Calculated properties

wurtzite-type AlN with zinc substituted on 33.3% and tantalum on 16.7% of the cation sites, stress-free, one quasi-random Al24Zn16Ta8N48 cell, uniform polarization reversal through the layered hexagonal structure by r²SCAN+rVV10 (remark: not checked against measurements) -> ΔEsw (switching barrier) 125.8 meV per formula unit, ΔE(reversed − initial), same dopant site occupancy -14.9 meV per formula unit, Psp (half the switching charge along c) 118.3 μC/cm2
polar o-HfO2 co-doped on the cation sublattice with La (6.25%) and W (3.12%), stress-free, one quasi-random Hf29La2WO64 cell, uniform polarization reversal through the tetragonal structure by LDA (remark: not checked against measurements) -> ΔEsw (switching barrier) 50.0 meV per formula unit, ΔE(reversed − initial), same dopant site occupancy -9.9 meV per formula unit, Psp (half the switching charge along c) 54.3 μC/cm2
w-ZnO:Cd with Cd at 25% of cation sites, stress-free, one quasi-random Zn36Cd12O48 cell, uniform polarization reversal through the layered hexagonal structure by PBEsol (remark: not checked against measurements) -> ΔEsw (switching barrier) 107.3 meV per formula unit, ΔE(reversed − initial), same dopant site occupancy 0.7 meV per formula unit, Psp (half the switching charge along c) 79.7 μC/cm2
polar orthorhombic (Pca21) ZrO2 with Mn on 9.38% of the cation sites and compensating vacancies on 4.69% of the O sites, stress-free, one quasi-random Zr29Mn3O61 cell, lowest unconstrained path found for polarization reversal in 32 formula units by PBEsol (remark: not checked against measurements; a more distorted form of the stress-free polar phase is lower; its saddle is one of uniform reversal) -> ΔEsw (switching barrier) 10.7 meV per formula unit